Computed values

| formula | theory | remark | result |
|---|---|---|---|
| β-Ga2O3/β-(Al0.125Ga0.875)2O3, pseudomorphic on β-(Al0.125Ga0.875)2O3(010) | a dielectric-dependent hybrid+SOC | - | electron barrier from the first layer into the second 0.234 eV; calculated first layer's gap 5.11 eV; calculated second layer's gap 5.31 eV |
| Zn0.125Cd0.375Mg0.5Te/InAlSb (81.25% In), pseudomorphic on Cd0.3125Mg0.6875Te(110) | HSE06+SOC | this method failed a lab check: barrier for electrons | electron barrier from the first layer into the second -0.650 eV |